DFT results

Compound & Space group & System & Method & Remark & Result \\
\hline
ruthenium monosilicide & Pm-3m, #221 & interstitial H atom & RPBE & not checked against measurements & formation energy relative to the most stable H site in the extreme Ru-rich limit, where a native defect has zero formation energy 0.92 eV; formation energy relative to the most stable H site in the extreme Si-rich limit, where a native defect has zero formation energy 0.87 eV; relative formation energy of H (most stable site = 0) at chemical potentials midway between the two limits 0.30 eV \\
amorphous InGaZnO4 (cooled at 270 K/ps) & - & O atom (bonded to 1 Ga and 2 Zn at 1.86 to 1.99 Å), defect-free, quenched sample 3 & r2SCAN with semicore states & such values missed their lab check; a learned potential made the glass & electric quadrupole coupling constant C_Q of the O-17 nucleus 4.79 MHz \\
monoclinic HfO2 & P21/c & interstitial Ag, net spin 1 μB at charge +2 and 0 μB at charge +1 & r2SCAN + one-dimensional multiphonon theory with HSE06 coupling & one vibration describes it poorly; the host also self-traps holes; from an extrapolated curve; such values missed their lab check badly, and real capture can be far faster & hole capture cross-section σp at 300 K via direct multiphonon emission, defect charge q = +1 before capture 8.3e-18 cm² \\
amorphous SiO2 with 4.1×10¹⁴ OH/cm² & - & reaction Ru(tmm)(CO)3 → Ru(tmm)(CO)2* + CO (Ru(tmm)(CO)3 = tricarbonyl(trimethylenemethane)ruthenium) at a full inhibitor layer of 2,2,6,6-tetramethyl-3,5-heptanedione (enol) (bound by Hthd + OH* → C11H19O2* + H2O; 1.4 per nm²), less one molecule per cell,, lateral cell area 1.45 nm², under 10 Pa of gas & transition-state theory on r2SCAN+rVV10 & not checked against measurements; from a constrained structure, not a true saddle; one patch of a glass that a learned potential made; the constraint may raise the top; the slab has a lower form; with estimated vibrations & lg(r_net / s⁻¹) per site, competing pathways excluded, T = 150 °C -20.0; lg(r_net / s⁻¹) per site, competing pathways excluded, T = 250 °C -16.5; lg(r_net / s⁻¹) per site, competing pathways excluded, T = 350 °C -14.1 \\
trisilicon tetranitride & - & PKA on the N sublattice, β-Si3N4 structure type, one 15.7 eV recoil event along [-0.17 -0.01 0.19 -1] from a site on a threefold rotation axis with 3-fold silicon coordination, directed 70° away from a bonded neighbour, nitrogen atom 3.8 Å ahead lying 1.2 Å off the initial line of flight, 182-atom supercell at 0 K & r2SCAN molecular dynamics & - & PKA kinetic energy at t = 2.29 fs 14.69 eV; PKA kinetic energy at t = 3.83 fs 13.35 eV; PKA kinetic energy at t = 5.4 fs 11.77 eV; PKA kinetic energy at t = 7.89 fs 9.01 eV; PKA kinetic energy at t = 11.66 fs 4.82 eV; PKA kinetic energy at t = 18.05 fs 1.54 eV \\
a-In–Ga–Zn–O with cation ratio In:Ga:Zn = 1:1:2 & - & In atom (bonded to 5 O; to 6 O without the defect; 3.50 Å from the defect) at an O vacancy (charge 0; the missing O was bonded to 2 In and 2 Zn; nearest metals Zn at 1.7 Å, In at 1.8 Å, In at 2.5 Å, Zn at 2.6 Å and Zn at 3.5 Å) & DFT-r2SCAN & not checked against measurements; a learned potential made the glass; with the core hole its sign may differ & In 1s binding energy shift without final-state effects, relative to the In average in the defect-free film 0.38 eV; In 1s BE shift (initial state only, same atom, defective minus pristine) 0.39 eV \\
pair of neutral Ca and Hg atoms in vacuum & - & state: lowest found, energy reference: free atoms & scalar-relativistic r2SCAN & not checked against measurements & interatomic potential at 0.7 Å 718.0 eV; interatomic potential at 0.8 Å 428.7 eV; interatomic potential at 0.9 Å 265.7 eV; interatomic potential at 1 Å 170.5 eV; interatomic potential at 1.1 Å 112.1 eV; interatomic potential at 1.2 Å 75.01 eV \\
Si(111), with one H on each top Si atom, then modified (added HCl: 5.2 per nm²) & - & recoil ejection of SiCl3 from the surface, kick along the outward normal to the group SiCl3 as a whole, which has 1 Si-Si bond to the surface and whose Si lies 1.72 Å below the highest atom, 1.15 nm² cell at 0 K & DFT-r2SCAN & this method missed its lab check on differences between elements' cohesive energies & unrelaxed removal energy of neutral SiCl3 (all atoms fixed) 3.09 eV \\
free-standing TiO2 in the rutile structure (P42/mnm, (100) slab, thickness = 6 cation layers) & - & (2×2) surface cell of 54 Å², 3 NH3 adsorbed per side & r2SCAN+rVV10 & not checked against measurements; these methods wrongly put other TiO2 phases below rutile & relative energy (bulk P42/mnm rutile plus free NH3 at 0 K taken as zero) 34.9 meV per cation \\
amorphous ternary oxide containing gallium and zinc in a mole ratio of 1 to 5 & - & Zn atom (bonded to 3 O; 3.78 Å from the defect) at an O vacancy holding two H (charge +2; as one H on metal and a hydroxyl; the missing O was bonded to 4 Zn; nearest metals Zn at 2.1 Å, Zn at 2.2 Å, Zn at 2.3 Å, Zn at 2.8 Å and Zn at 3.7 Å) & LAK on r2SCAN geometries & such values missed their lab check; a learned potential made the glass & nuclear quadrupole coupling constant C_Q of ⁶⁷Zn 52.9 MHz \\
vacuum-separated ZrO2 (100) slab containing 6 cation planes and constructed from the antipolar orthorhombic structure (space group Pbca) & - & bare slab, lateral cell dimensions optimized, areas based on the original cut, indices in the 10.1 × 5.3 × 5.1 Å basis & HSE06 on r2SCAN+rVV10 geometries & not checked against measurements & surface energy σ (mean of both faces) 1.73 J/m^2; relative energy with the bulk monoclinic (P21/c) phase set to zero 536.6 meV per cation; relative energy of the parent bulk polymorph, referenced to bulk monoclinic P21/c 55.1 meV per cation; vacuum-level difference ΔE_vac between the two sides (absolute value) 0.00 eV \\
amorphous Ga2O3 & - & O atom (bonded to 3 Ga; 3.78 Å from the defect) at interstitial H (charge -1; as H on metal; nearest metals Ga at 1.6 Å, Ga at 2.8 Å, Ga at 2.9 Å, Ga at 3.0 Å and Ga at 3.2 Å) & DFT-r2SCAN & such values missed their lab check; a learned potential made the glass; usually not the lowest form at this charge & electric quadrupole coupling constant C_Q of the O-17 nucleus 7.25 MHz; quadrupolar asymmetry parameter ηQ 0.26 \\
dissociation of AsH2 into AsH and H in the gas phase & - & - & r2SCAN-D4//ωB97X-D3(BJ) & not checked against measurements & ΔE_diss(0 K) 2.94 eV \\
bare W(110) & - & reaction Mo(CO)6 → Mo(CO)5* + CO* at a full inhibitor layer of benzaldehyde (bound by benzaldehyde → C7H5O* + ½ H2; 2.0 per nm²), less one molecule per cell,, 1.48 nm² cell, gas at 10 Pa & transition-state theory on rev-vdW-DF2//r2SCAN+rVV10 & not checked against measurements; from a constrained structure, not a true saddle; with estimated vibrations & common logarithm of the forward reaction rate coefficient (per second, from the adsorbed state) at 250 °C 12.4 \\
Mo(321) with adsorbed MoF2 & - & - & optB88-vdW//rev-vdW-DF2 & the same calculation in rev-vdW-DF2 missed its lab check; some starts fell apart, so it may be short-lived & energy of formation from Mo(s), HF(g) and H2(g) -2.64 eV \\
Ru/o-Hf0.5Zr0.5O2/Ru stack in short circuit ((111)-oriented Pca2_1 film, (0001)-oriented metal) & - & 6 cation planes thick, ordered alloy, hcp Ru strained to fit the film, abrupt single-domain model, polarization counted from cubic fluorite, with 1/4 O removed for each outermost cation at its top interface & RPBE on r2SCAN+rVV10 geometries & not checked against measurements & change in mean electron barrier of both interfaces on polarization reversal (Pup − P_down) -0.01 eV; energy asymmetry between the polar states, E(Pup) − E(P_down) 0.06 J/m^2 \\